Calculated properties

CH$_{3}$CCH$_{2}$ on the mixed hafnium/nitrogen-terminated HfN (100) surface | rev-vdW-DF2 (remark: this method missed its lab check) | formation energy (against CH4(g) and H2(g)) 2.44 eV
zinc blende AlN co-doped with 12.5% B and 12.5% La on the cation sites, stress-free, one quasi-random Al36B6La6N48 cell | r2SCAN+rVV10 | effective coordination number of N 2.8 | mean bond length of N 1.788 Å
antipolar orthorhombic Pbca Hf$_{0.5}$Zr$_{0.5}$O$_{2}$ with a tin cation fraction of 6.25%, clamped to the polar phase's (111) plane at -2% biaxial strain, in its own lowest orientation, one quasi-random Hf15Zr15Sn2O64 cell | r2SCAN+rVV10 | effective coordination number of O 3.4 | mean bond length of O 2.126 Å
Ir in Fm$\bar{3}$m, #225, Be on a lattice site | optB86b-vdW on r2SCAN geometries (remark: not checked against measurements) | solution energy (against bulk Be) -0.26 eV